SevenNet-l3i5 (machine-learned potential) run on In3P2As [I-4m2] finished: wavenumber of the lowest-lying optical phonon at the Brillouin zone centre (negative if imaginary) = 62.35 cm^-1
HSE06+D3(BJ) run on Sr₂AgAuBi₂ [P-6m2, hexagonal], (11-20) slab, 9.8 Å film finished: ionisation energy = 4.05 eV
PBE+D3(BJ) run on ordered W₀.₂₅Mo₀.₇₅S₁.₅Se₀.₅ [P3m1, trigonal], Sb substitutional on Se (Sb_Se) (next to 3 W), 1 in 6 finished: substitution energy = 2.18 eV
rev-vdW-DF2 run on L12 ZrIr₃ finished: density of electronic states g(E) within roughly 0.2 eV on either side of the Fermi level = 0.710 states/eV per atom, mean magnitude of the group velocity on the Fermi surface = 5.021 10⁵ m/s
r²SCAN run on Cs₂PbSnBr₆ [Fm-3m, cubic] finished: ΔEf = -1.53 eV atom⁻¹
rVV10 run on theta-Al₂Cu, (101) slab, 9.4 Å film finished: electron work function = 4.64 eV
HSEsol run on MgI₂O₆ [P3, trigonal], 2D form, 1 layer finished: computed energy gap = 4.21 eV
PET-MAD-S 1.6 (machine-learned potential) run on ordered InP₀.₄As₀.₆ [R3m, rhombohedral] (remark: without LO-TO splitting) finished: top zone-centre optical mode = 323 cm^-1